DFT results

According to PET-OMat-S+D3(BJ) (machine-learned potential), Mg5SeTe4 (space group I-4) has a bulk modulus B of 39 GPa.

According to GGA-PBEsol, orthorhombic tridymite (SiO2) (space group C222_1) (under uniaxial strain of +4.5% in the [010] direction, other dimensions fixed) has a strain energy of 6.376 meV atom⁻¹ and an applied uniaxial stress (σ > 0 for tension) of 3.460 GPa.